Computed values

compound & symmetry & system & theory & result \\
\hline
SrRu2P2 & I4/mmm & - & DFT-r2SCAN & density of states within about 0.2 eV of the Fermi level 0.319 states/eV per atom; Drude plasma energy (mean over directions) 3.791 eV; Drude plasma energy (in the basal plane) 3.978 eV; Drude plasma energy (along c) 3.387 eV; resistivity times mean free path, ρλ (mean over directions) 20.61 10⁻¹⁶ Ω m²; resistivity times mean free path, ρλ (in the basal plane) 19.18 10⁻¹⁶ Ω m² \\
NbTaMo4 & Cmm2 & - & TPSS & density of states within about 0.2 eV of the Fermi level 0.545 states/eV per atom \\
monoclinic BaBiO3 & C2/m & - & DFT-PBEsol & density of states within about 0.2 eV of the Fermi level 0.061 states/eV per atom \\
NbNi5 & F-43m & at 2 gigapascals & DFT-r2SCAN & density of states within about 0.2 eV of the Fermi level 0.708 states/eV per atom \\
InTi2C & R3m & on the lattice of MgTi2C & DFT-PBEsol & density of states within about 0.2 eV of the Fermi level 0.383 states/eV per atom; mean Fermi velocity 3.714 10⁵ m/s \\
Rh2Cu3 & R-3m & on the lattice of Au2Cu3 & LAK & density of states within about 0.2 eV of the Fermi level 0.861 states/eV per atom; spin polarisation near the Fermi level -68.15 %; largest spin moment on one atom 1.213 μB \\
TaZnGaMg & I-4m2 & on the lattice of TaZnGaAl & rMS-RPBEl & density of states within about 0.2 eV of the Fermi level 0.728 states/eV per atom; mean Fermi velocity 3.606 10⁵ m/s \\
Y2AgGe & Amm2 & - & AM05 & density of states within about 0.2 eV of the Fermi level 0.761 states/eV per atom; mean Fermi velocity 2.694 10⁵ m/s \\
Ti3Co2Ir3 & P-62m & uniaxial [0001] strain of -1.2% & HISS & density of states within about 0.2 eV of the Fermi level 0.623 states/eV per atom; energy relative to the unstrained cell 2.043 meV/atom; uniaxial stress, positive in tension -4.018 GPa \\
AlCoB & P4/nmm & - & DFT-PBEsol & density of states within about 0.2 eV of the Fermi level 0.417 states/eV per atom; shear modulus (Hill average) 123.3 GPa; Young's modulus (Hill average) 307.2 GPa; elastic constant C11 331.6 GPa; elastic constant C12 131.2 GPa; elastic constant C13 130.0 GPa \\
Sc2ZrN3 & Immm & uniaxial [010] strain of -1% & DFT (LDA) & density of states within about 0.2 eV of the Fermi level 0.179 states/eV per atom; energy relative to the unstrained cell 1.723 meV/atom; uniaxial stress, positive in tension -5.134 GPa \\
hcp Cd & - & at 6 gigapascals & r2SCAN+SOC & density of states within about 0.2 eV of the Fermi level 0.268 states/eV per atom \\